Computed values

compound & space group & system & theory & remark & result \\
\hline
amorphous phase of In-Ga-Zn-O with 3:2:1 cation stoichiometry & - & O atom (bonded to 1 In, 1 Ga and 1 Zn; 2.65 Å from the defect) at interstitial H (charge -1; as H on metal; nearest metals In at 1.8 Å, Ga at 2.5 Å, Zn at 2.7 Å, In at 3.0 Å and Ga at 3.1 Å) & HSE06 on r²SCAN geometries & such values missed their lab check; a learned potential made the glass; usually not the lowest form at this charge & ¹⁷O QCC (C_Q) 5.54 MHz \\
splitting of surface-bound SiH$_{3}$CH$_{3}$ into surface-bound SiH$_{2}$CH$_{3}$ and H on the Ni/Si-terminated (111) face of NiSi already carrying 2.6 PF$_{3}$ adsorbates per square nanometer & - & lateral cell area: 1.16 nm² & optB88-vdW//rev-vdW-DF2 & the same calculation in rev-vdW-DF2 missed its lab check on clean surfaces' barriers & E$_{a}$ from the adsorbed reactant 0.66 eV; energy of the activated complex relative to the reactant in the gas phase 0.19 eV; transition-state destabilization relative to the clean surface, both energies referenced to the gas (positive = less stable) 0.32 eV \\
P on Si's site with added H near the interface of nitrided SiO2 on the polar faces of 4H-SiC & - & 5.8 Å inside 4H-SiC at interface 1 with nitrided SiO$_{2}$ (Si face, (0001)) & HISS & one site in one model; shallow levels aren't counted; the passivant doesn't stay bonded at the defect & most stable defect charge state at the valence-band edge of 4H-SiC 2 e; equilibrium defect charge with E$_{F}$ aligned to the bottom of the conduction band of 4H-SiC 0.00 e \\
SiI$_{2}$OCH$_{3}$* ⟶ SiIOCH$_{3}$* + I* on the Si-terminated ZrSi$_{2}$(021) surface (c < a < b) & - & - & RPBE//rev-vdW-DF2 & - & E$_{a}$ from the adsorbed reactant 0.30 eV \\
amorphous Al2O3 with 7.2 F per nm² & - & Cl atom (bonded to Cl) of intact adsorbed Cl2, coverage 0.90 per nm² & r²SCAN ΔSCF on r²SCAN+rVV10 geometries & not checked against measurements; one small patch, and a learned potential made the glass; the surface is metastable, as it has a lower form; less sure, as electrons probably drifted into a level that the hole pulls down & Cl 2p3/2 core-level shift (CLS) from Cl bonded to Cl in the free Cl$_{2}$ molecule -0.63 eV; final-state relaxation contribution to the Cl 2p3/2 chemical shift referenced to Cl bonded to Cl in the free Cl$_{2}$ molecule -1.46 eV \\
NbB$_{2}$ & P6/mmm & vacancy-assisted La migration, occupying the Nb lattice site, associated with a missing Nb atom & RPBE on r²SCAN geometries & not checked against measurements & impurity–vacancy binding energy (positive if attractive) 0.02 eV \\
near-interfacial O_i defect in the a-HfO$_{2}$/single-layer WS$_{2}$ heterostructure & - & on the a-HfO$_{2}$ side, 3.7 Å from interface 2, bonds to Hf: 2 at charge 0, 4 at charge -2 & HISS & one site in one model; a metastable level in HSE06; the defect moves or rebonds away from this site; its depth differs with its charge; the same calculation in HSE06 missed its lab check & (0/-1) charge transition level above the VBM of monolayer WS$_{2}$ 1.58 eV \\
aqueous [Ag(C$_{3}$H$_{2}$O$_{4}$)$_{2}$]³⁻ ion & - & linear, singlet, ligand bound by 2 carboxyl O; ligand, in any protonation state: malonate & ωB97M-V/SMD//B3LYP-D4 with no outer waters & - & highest occupied molecular orbital (HOMO) energy -9.152 eV; energy of the lowest unoccupied molecular orbital (which may be diffuse) 0.850 eV; Gibbs energy of solvation in a continuum solvent -1438.7 kJ/mol; dipole moment relative to the centre of mass 1.18 D \\
diamond cubic Si & Fd$\bar{3}$m & Te-Au pair ($\mathrm{Te_{Si}}$–$\mathrm{Au_{Si}}$), charge -1, atom: Te with 3 Si at 2.57 Å and 1 Au at 2.71 Å, part of the defect & r²SCAN ΔSCF & such values missed their lab check, which had only other elements; one k-point can split like atoms by about 0.3 eV & Te 3d core-level shift with respect to Te_Si in the +2 charge state -1.40 eV; initial-state contribution to the Te 3d core-level shift relative to substitutional Te on the Si site in charge state +2 -1.45 eV; final-state relaxation contribution to the Te 3d BE shift (reference: Te on the Si sublattice at charge +2) 0.05 eV \\
ordered Hf$_{0.5}$Zr$_{0.5}$O$_{2}$ & Pc & Si-Al pair ($\mathrm{Si_{Hf}}$–$\mathrm{Al_{Hf}}$), polar orthorhombic phase, Hf and Zr in alternate (001) planes, charge -1, atom: O with 1 Si at 1.66 Å, 1 Al at 1.88 Å and 1 Zr at 2.28 Å, 1.7 Å from the defect & PBEsol ΔSCF on r²SCAN geometries & such values missed their lab check & oxygen 1s core-electron binding energy minus its value at the same site in the defect-free lattice 0.82 eV; O 1s core-level binding energy shift relative to the average over O sites in the perfect crystal 0.59 eV \\
Al3Sc & Pm-3m & randomly placed Sb atoms on Al sites, 12.0 per 100 lattice sites, or 16% of the Al sites, atoms at rest, averaged over directions & LDA + Kubo-Greenwood on PBEsol geometries & - & residual electrical resistivity 36.5 uOhm cm; ratio of residual resistivity ρ$_{0}$ to defect content 3.0 μΩ cm per % of sites \\
the third intermediate in the aqueous cleavage of the Si-N bond of SiF3-N(CH3)2 (a cluster model of SiCN) by water (helped by H3PO4) & - & 3 further explicit waters, etchant at 1 mol/L, associative path; at this point: adduct & ωB97M-V/SMD//B3LYP-D4 & - & Wiberg bond order between the central Si and the leaving N 0.46; net atomic charge of the silicon centre from intrinsic atomic orbitals 2.00 e; IAO charge q(N) of the leaving atom -0.49 e; Si–O Wiberg index for the newly created bond 0.70 \\